Computed values

HSE run on CoNi2Se4 (C2/m, no. 12) finished: density of electronic states g(E) within roughly 0.2 eV on either side of the Fermi level = 0.420 states/eV per atom
HSE run on BaRh2In (R-3m, no. 166), (11-20)-oriented surface, slab thickness = 4.6 Å finished: density of electronic states g(E) within roughly 0.2 eV on either side of the Fermi level = 0.711 states/eV per atom